When an O atom (bonded to 3 In and 1 Ga at 1.84 to 2.19 Å) in amorphous InGaZnO4 (cooled at 3 K/ps) (defect-free, quenched sample 3) is calculated with r2SCAN with semicore states (remark: such values missed their lab check; a learned potential made the glass), the ¹⁷O C_Q is 1.91 MHz.

When the Σ9 (114)[1-10] symmetric tilt grain boundary in rock-salt MgO is calculated with PBEsol (remark: not checked against measurements), the ideal work of separation is 2.12 J/m².

When an O atom (bonded to N, and to Ti of the surface) of intact adsorbed N2O on clean C54-TiSi2(001) (at a coverage of 0.64/nm²) is calculated with r2SCAN+rVV10 (remark: the thin slab distorts; the surface is metastable, as it has a lower form; at best metastable, as a reacted form is lower), the length of the O–N bond is 1.38 Å, the O–Ti bond length to the surface is 1.92 Å and the vertical distance above the highest heavy atom of the adsorbate-free surface is 1.8 Å.

We ran LC-ωPBE-D3(BJ)/SMD//B3LYP-D4 on the wet-etch step in which aqueous OH⁻ breaks the Si-O bond of the SiO2 cluster model SiF3-OSiH3 (plus 3 explicit H2O, etchant conc. 1 M, proceeding associatively) (remark: this method missed its lab check; no saddle was found, so a constrained structure stands in for it; in ωB97M-V/SMD it lies below a neighboring minimum, so is no barrier from that side) and found that its relative Gibbs energy of TS1 (Si-O bond forming and H transfer, 25 °C, separated reactants taken as zero) is 36.6 kJ mol⁻¹.

When the Cl dissociation step SiClN(C(CH3)(NCH(CH3)2))(CH(CH3)2)(ad) → SiN(C(CH3)(NCH(CH3)2))(CH(CH3)2)(ad) + Cl(ad) on the Ni/Si-terminated NiSi(111) slab is calculated with harmonic transition-state theory on optB88-vdW//rev-vdW-DF2 (remark: the same calculation in rev-vdW-DF2 missed its lab check on barriers), the 300 °C reverse rate constant per site at unit coverages, log10(k/s⁻¹) is 3.2.

We ran transition-state theory on ωB97M-V//r2SCAN+rVV10 on the reaction O-[C4H12NSi]* + HfCl4 → O-HfCl3* + [C4H12NSi]Cl at a full inhibitor layer of bis(dimethylamino)dimethylsilane (bound by SiMe2(NMe2)2 + H* → SiC4H12N* + C2H7N; 0.7 per nm²) on methylated a-SiO2 (SiOCH model) with 2.8 Si-CH3 and 1.4 OH per nm² (lateral cell area 1.45 nm², under 10 Pa of gas) (remark: not checked against measurements; one patch of a glass that a learned potential made; the slab may have a lower form; with estimated vibrations) and found that its log10(r_net / s⁻¹) per site at 150 °C, competing reactions neglected is -14.1, its log10(r_net / s⁻¹) per site at 250 °C, competing reactions neglected is -11.4 and its log10(r_net / s⁻¹) per site at 350 °C, competing reactions neglected is -9.5.

When Al(dmap)Cl2 adsorbed on Al/Ni-terminated NiAl(110) (dmap: 1-dimethylamino-2-propoxide) is calculated with optB88-vdW//rev-vdW-DF2 (remark: the same calculation in rev-vdW-DF2 missed its lab check; an adsorbate has partly split), the Ead (negative = bound) is -1.85 eV and the formation energy (against Al(s), CH4(g), H2O(g), NH3(g), HCl(g) and H2(g)) is -1.72 eV.

When gaseous GeMe(vinyl) (name: methyl(vinyl)germanium) is calculated with ωB97M-V//ωB97X-D3(BJ), the spin multiplicity of the lowest electronic state is 1.

When the reaction Si-CH3 + H2O → Si-OH + CH4 of one molecule with one Si-CH3 bond in organosilicate glass (SiCOH) with two methyl groups to three Si (modelled as Si27C18O45H54) (at one 1.83 Å bond picked as typical, with the attacked Si bonded to 3 O and 1 C, and the leaving C to 3 H and 1 Si at angles of 108°, 111° and 113° to the bond) is calculated with rev-vdW-DF2 on r2SCAN+rVV10 geometries (remark: the same calculation in r2SCAN+rVV10 missed its lab check on reaction energies; the glass is a bond-switching model), the ΔEr (free gas + empty glass → reacted glass + free gaseous byproduct, < 0 if favorable) is -1.20 eV.

We ran RPBE//rev-vdW-DF2 on the elementary step SiH2F* + * → SiH2* + F* on W(110) and found that its activation energy (Ea) relative to the adsorbed reactant state is 0.77 eV.

We ran scalar-relativistic r2SCAN on the sulfur–gallium neutral-atom pair in isolation (sign convention: + for a positive Ga end, state: lowest found) and found that its dipole moment with the atoms 0.5 Å apart is -2.01 D, its dipole moment with the atoms 0.6 Å apart is -3.08 D, its dipole moment with the atoms 0.7 Å apart is 0.29 D, its dipole moment with the atoms 0.8 Å apart is -0.10 D, its dipole moment with the atoms 0.9 Å apart is -0.19 D and its dipole moment with the atoms 1 Å apart is -0.15 D.

When the reaction O-H* + HfCp(NMe2)3 → O-Hf(C5H5)(NMe2)2* + HNMe2 (HfCp(NMe2)3 = (cyclopentadienyl)tris(dimethylamido)hafnium) on amorphous HfO2 with 6.7 OH per 100 Å² of surface (lateral cell area 1.19 nm², under 10 Pa of gas) is calculated with transition-state theory on HSE06-D3(BJ)//r2SCAN+rVV10 (remark: r2SCAN+rVV10 missed its lab check on sticking probabilities; a lower path may exist; includes a rearrangement of the surface; one patch of a glass that a learned potential made), the log10(r_net / s⁻¹) per site at 150 °C, competing reactions neglected is 4.1, the log10(r_net / s⁻¹) per site at 250 °C, competing reactions neglected is 4.1, the log10(r_net / s⁻¹) per site at 350 °C, competing reactions neglected is 4.0 and the log10(r_net / s⁻¹) per site at 450 °C, competing reactions neglected is 3.9.

We ran harmonic transition-state theory on r2SCAN+rVV10//rev-vdW-DF2 on the step in which adsorbed RuCl4 and adsorbed Al react to give adsorbed RuCl3 and adsorbed AlCl on Ru(0001) (remark: the same calculation in rev-vdW-DF2 missed its lab check on barriers; further bonds break past the saddle) and found that its base-10 logarithm of the per-site forward rate constant in s⁻¹ at 200 °C and unit coverages is 8.5, its base-10 logarithm of the per-site forward rate constant in s⁻¹ at 300 °C and unit coverages is 9.3, its base-10 logarithm of the per-site forward rate constant in s⁻¹ at 400 °C and unit coverages is 9.8 and its 300 °C reverse rate constant per site at unit coverages, log10(k/s⁻¹) is 6.8.

We ran harmonic transition-state theory on rev-vdW-DF2 on the reaction Mo((CH3)3CN)2(N(CH3)2)2* → Mo(CH3C(CH2)(CH3)N)((CH3)3CN)(N(CH3)2)2* + H* on Mo(110) precovered with 9.1 NH per nm² (1.75 nm² of surface per periodic cell) (remark: this method missed its lab check on clean surfaces' barriers; it may split as it lands; the layer rearranges into a higher form than its reference, and a lower one may exist; getting through the layer probably has a higher barrier; may be too fast, as any rise to the separated fragments isn't counted) and found that its log10 of the forward rate constant in s⁻¹ at 200 °C is 2.7, its log10 of the forward rate constant in s⁻¹ at 300 °C is 3.4 and its log10 of the forward rate constant in s⁻¹ at 400 °C is 3.9.

We ran LDA on cation-codoped polar orthorhombic ZrO2 containing Gd (3.12% of cation sites) and Nb (3.12% of cation sites) (0 GPa, one Zr30GdNbO64 quasirandom supercell, lowest of the unconstrained ferroelectric switching paths found, 32 formula units) (remark: not checked against measurements) and found that its energy barrier to polarisation reversal, ΔEb is 27.1 meV per formula unit.

We ran ωB97M-V//ωB97X-D3(BJ) on gaseous MoO2(NEtMe) (name: (ethylmethylamido)dioxomolybdenum) and found that its Mo 4d weight in the hole orbital created by vertical ionization is 60 %, its Mo 5s weight in the hole orbital created by vertical ionization is 18 %, its O 2p weight in the hole orbital created by vertical ionization is 16 %, its proportion of the orbital losing an electron on vertical ionization that is not described by the free atoms' occupied shells is 4 % and its RMS radius of the vertically ionized orbital is 1.4 Å.